Calculated properties

Q: What does B3LYP-D4/C-PCM with 12 explicit outer waters give for the neutral complex [Ta(C$_2$H$_6$O$_7$P$_2$)(OH)$_3$(H$_2$O)] in water (octahedral, singlet, ligand bound by 2 phosphoryl O, protonated at alcohol O and phosphoryl O ×2; ligand, in any protonation state: 1-hydroxyethane-1,1-diphosphonate)?
A: The mean bond length from Ta to the ligand's phosphoryl O is 2.070 Å, the mean bond length from Ta to hydroxide is 1.906 Å, the mean bond length from Ta to water is 2.253 Å, the number of hydrogen bonds donated to the outer waters is 7 and the number of hydrogen bonds accepted from the outer waters is 5.